- MgSc₃O (space group Pm3̄m), V_Sc (q = 0), 40 atoms/cell: r2SCAN mean outward shift of the defect site's first shell of neighbours 0.130 Å, largest shift of a host atom 0.130 Å
- Al₃BN₂P₂(112̄0) slab (space group P3m1), d_slab = 6.6 Å: HSE12s (remark: doubtful: this k-mesh is coarse for a metal) electron affinity 3.21 eV
- Ni₂Ge (space group P6₃/mmc), Mn_Ge, Mn doping level: 16.7%: r2SCAN density of states within about 0.4 eV of the Fermi level 0.550 states/eV per atom, spin polarisation near the Fermi level -6.05 %, net spin moment of the cell 5.434 μB, largest spin moment on one atom 3.826 μB
- SrBi₂O₆ (space group P6₃/mcm), V_Bi (q = 0), 36-site supercell, all Δμ = 0 relative to the elemental phases: HSE06 (remark: doubtful: it includes the strain energy of another functional's geometry) formation energy 10.52 eV
- Rb₂TiCl₄Br₂ (space group I4/mmm), Se_Cl, 1 out of 16: SCAN+rVV10 calculated widest gap near the Fermi level 1.080 eV, calculated gap between filled and empty levels 1.080 eV
- AuCoS2 (space group P2/c): MACE-MPA-0 (machine-learned potential) (remark: without LO-TO splitting) highest zone-center phonon frequency 341 cm-1
- AlB₂PAs₂ (space group Imm2): HSE12s calculated band gap 1.32 eV
- Li₂ZnSiSeSTe₂ (space group P1): r2SCAN transverse speed of sound in a polycrystal 2.102 km/s, elastic Debye temperature 240.8 K